Within r2SCAN+rVV10, hexagonal La(0001) grown on tetragonal Nb5Se4(100), coincidence cell 2 is found to have an ideal work of separation of 1.53 J/m², a shortest interfacial contact distance of 2.91 Å and an interfacial contact potential of -0.711 eV.
Within r2SCAN+rVV10, tetragonal Fe2B(101) grown on rock-salt LiI(100) (remark: this method failed a lab check: work of separation) is found to have an ideal work of separation of 0.579 J/m².
Pa-3 MgTe2(100) on F-43m BN(100) was studied in r2SCAN+rVV10, where its ideal work of separation equals 0.920 J/m², its shortest interfacial contact distance equals 2.05 Å and its interface dipole Δ equals -1.18 eV.
cubic CdTe(100) grown on tetragonal ZnGeP2(110), coincidence cell 2 was studied in r2SCAN+rVV10, where its ideal work of separation equals 0.676 J/m², its shortest interfacial contact distance equals 2.47 Å and its interface dipole Δ equals 0.213 eV.